Computed values

crystal, symmetry, system, method, remark, average outward breathing displacement of the defect's nearest neighbours [Å], maximum atomic displacement in the host lattice [Å]
Ti3InS6, P-3m1, "neutral Ti vacancy (site 2 of 2), 30-atom cell", r2SCAN+rVV10, -, 0.144, 3.796
triclinic Sc5SiTe5, "P-1, no. 2", "neutral Te vacancy defect (site 1 of 3), 33-atom simulation cell", DFT-r2SCAN, -, 0.275, 0.286
trigonal Zn4Mg2SeTe5, "P3m1, no. 156", "neutral Te vacancy defect (site 4 of 5), 36-atom simulation cell", DFT-r2SCAN, -, -0.087, 1.136
monoclinic Zr4N3, "C2/m, no. 12", "neutral N vacancy defect (site 2 of 2), 42-atom simulation cell", DFT-r2SCAN, -, 0.044, 0.083
rhombohedral Y8Ge3PS4, "R-3m, no. 166", "neutral S vacancy defect (site 1 of 2), 32-atom simulation cell", DFT-r2SCAN, -, 0.027, 0.030
trigonal Zn3Cd4MgO8, "P3m1, no. 156", "neutral Zn vacancy defect (site 2 of 3), 48-atom simulation cell", DFT-r2SCAN, -, 0.451, 0.457
orthorhombic SnSi11, "C222, no. 21", "neutral Sn vacancy defect, 48-atom simulation cell", DFT-r2SCAN, -, -0.368, 0.429
tetragonal NbBaAs, "P4/nmm, no. 129", "neutral Ba vacancy defect, 24-atom simulation cell", DFT-r2SCAN, -, 0.004, 0.073
tetragonal GaNi4La2Si3, "P-4m2, no. 115", "neutral Ga-on-Si antisite (4-fold site), 30-atom simulation cell", DFT-r2SCAN, -, 0.091, 0.091
monoclinic Al3InP4, "Pc, no. 7", "neutral In vacancy defect, 32-atom simulation cell", DFT-HSE06, "doubtful: the cell, or its vacuum, may be too small for this result", 0.270, 0.812
triclinic Bi2S3 (bismuth sulfide), "P-1, no. 2", "neutral S vacancy defect (4-fold site), 30-atom simulation cell", DFT-r2SCAN, -, -0.186, 0.642
rhombohedral Ga3Ni4Ge, "R3, no. 146", "neutral Ga-on-Ni antisite (next to 6 Ga, 1 Ge and 6 Ni), 32-atom simulation cell", DFT-r2SCAN, -, 0.039, 0.167
trigonal Zn4CdMgTe6, "P3m1, no. 156", "neutral Cd vacancy defect, 48-atom simulation cell", DFT-r2SCAN, -, -0.276, 0.290
monoclinic Al7Ag5, "P2/m, no. 10", "neutral Ag-on-Al antisite (next to 2 Ag and 10 Al), 24-atom simulation cell", DFT-r2SCAN, -, 0.013, 0.066
tetragonal ZnNi9Si2, "P4/mmm, no. 123", "neutral Zn vacancy defect, 48-atom simulation cell", DFT-r2SCAN, -, -0.046, 0.059
monoclinic Ga2Sc2GeO8, "C2/m, no. 12", "neutral Sc-on-Ga antisite, 26-atom simulation cell", DFT-r2SCAN, -, 0.071, 0.158